Simulation summary

compound	symmetry	case	method	remark	result
Al-substituted Si site in an a-SiO$_{2}$ stack with W(110) electrodes on both sides and 1.8 more O per square nanometre	-	4-fold O-coordinated site in a-SiO$_{2}$, 9.5 Å from the electrode's outermost plane at interface 1, 8.8×10¹³ cm⁻²	HSE06	one site in one model	stable charge state for E$_{F}$ at the electrode Fermi level -1 e; electrons donated by the defect to the electrode (Bader) -0.42; shortest bond distance from the Al atom, to a neighboring O 1.72 Å; charge state of the Al atom by Bader charge partitioning 2.58 e
rearranged form of amorphous Si3N4 with F and NH, after replacing 1.7 N per nm² by 3 F each	-	removal of one surface atom as SiF4(g), 1.16 nm² supercell	r²SCAN+rVV10	not checked against measurements; a rebuilt layer, which a real surface needn't reach; an upper bound; one patch of a glass that a learned potential made	removal energy at the easiest site found, with any ligands taken from the surface 5.15 eV
4H-SiC	P63mc	Ag on Si's site, on the 2b site with 4 C neighbours at a mean 1.89 Å	HSE06	-	minimum Ag–C interatomic distance in charge state +1 2.12 Å; distance of the Ag atom from the lattice site, charge +1 0.01 Å; minimum Ag–C interatomic distance in charge state 0 2.13 Å; distance of the Ag atom from the lattice site, charge 0 0.01 Å; minimum Ag–C interatomic distance in charge state -1 2.12 Å; distance of the Ag atom from the lattice site, charge -1 0.05 Å
the gas-phase dissociation Ru(Me-amd)2(CO) → Ru(Me-amd)2 + CO	-	Me-amd: N,N'-dimethylacetamidinato	B2GP-PLYP-D3(BJ)//ωB97X-D3(BJ)	not checked against measurements	bond dissociation energy D_0 1.97 eV
InGaZnO$_{4}$	P2/m	Pt incorporated on the Ga sublattice (Pt$_\text{Ga}$), cation-ordered cell, M = 0 μB at charge +1, M = 1 μB at charge 0	DD-r²SCAN	a lower electronic state was found; such barriers missed their lab check, and real ones can be far lower	E$_{b}$,n (classical, CC diagram, q = +1 before capture) 0.32 eV; Marcus-theory energy barrier to electron capture, initial charge +1 0.29 eV; classical activation energy for hole capture at charge 0, from the CC diagram 0.08 eV; activation barrier for capture of a hole at charge 0, Marcus model 0.07 eV
amorphous TiO$_{2}$ with 4.1 OH/nm²	-	H2 adsorbed on a full inhibitor layer of aniline (bound by aniline + OH* → C6H6N* + H2O; 2.7 per nm²), surface cell area 1.46 nm²	r²SCAN+rVV10	one patch of a glass that a learned potential made	Δμ$_{z}$ of the cell on adsorption, with z along the outward normal and positive meaning positive end outward 0.02 e Å; zero-point correction to the adsorption energy, ΔE$_{ZPE}$ 0.06 eV; entropy of adsorption in the harmonic approximation at 250 °C and 1 bar -81 J/(mol K)
monoclinic HfO$_{2}$	P2$_{1}$/c	interstitial F (F$_\text{i}$), total magnetic moment 1 μB for q = 0 and 0 μB for q = -1, metastable configuration at q = 0	DD-r²SCAN + one-dimensional multiphonon theory with HSE06 coupling	the host also self-traps holes; from an extrapolated curve; near or past the s-wave limit, so it only shows fast capture; such values missed their lab check badly, and real capture can be far faster	direct multiphonon-emission cross section for valence-band hole capture at 300 K, q = -1 1.8e-13 cm²
amorphous In-Zn oxide (In:Zn = 1:5)	-	O atom (bonded to 1 In and 3 Zn; 3.11 Å from the defect) at an O vacancy holding one H (charge +1; as H on metal; the missing O was bonded to 3 In; nearest metals In at 2.1 Å, In at 2.2 Å, In at 2.9 Å, In at 3.5 Å and Zn at 3.6 Å)	r²SCAN	not checked against measurements; a learned potential made the glass; without the cell's charged background, about 0.2 eV higher per unit of positive charge; with the core hole its sign may differ	initial-state ΔBE(O 1s) vs. the O mean in the defect-free film 0.40 eV; O 1s binding energy shift without final-state effects, relative to the same atom in the absence of the defect 0.23 eV
pristine TiN(100)	-	reaction RuCp2 → C10H9Ru* + H* (by C-H scission, with the H going to the surface's N; RuCp2 = bis(cyclopentadienyl)ruthenium) at a full inhibitor layer of ethanol (bound by EtOH → C2H5O* + ½ H2; 6.7 per nm²), supercell area 1.78 nm², p$_{gas}$ = 10 Pa	transition-state theory on optB88-vdW//r²SCAN+rVV10	not checked against measurements; from a constrained structure, not a true saddle; the final products' energy is unknown; with estimated vibrations	log10 of the net rate per site in s⁻¹ at 150 °C, ignoring competing reactions -44.9; log10 of the net rate per site in s⁻¹ at 250 °C, ignoring competing reactions -36.2; log10 of the net rate per site in s⁻¹ at 350 °C, ignoring competing reactions -30.3
gas-phase dissociation B(OiPr)2 → B(OiPr) + OiPr	-	-	r²SCAN-D4//ωB97X-D3(BJ)	not checked against measurements	bond dissociation energy D_0 3.85 eV
gas-phase electron-impact dissociative ionization e + AlCl(OH)2 → Al(OH)2⁺ + Cl + 2e	-	-	r²SCAN-D4//ωB97X-D3(BJ)	not checked against measurements; a structure keeps a stray imaginary mode	thermodynamic threshold energy at 0 K 12.42 eV
Br–Cd pair (neutral atoms, isolated)	-	lowest-energy electronic solution found, vs. two non-interacting atoms	scalar-relativistic LDA	not checked against measurements	interaction energy at a separation of 0.3 Å 10090.6 eV; interaction energy at a separation of 0.35 Å 6819.3 eV; interaction energy at a separation of 0.4 Å 4834.8 eV; interaction energy at a separation of 0.45 Å 3410.1 eV; interaction energy at a separation of 0.5 Å 2444.2 eV; interaction energy at a separation of 0.6 Å 1365.4 eV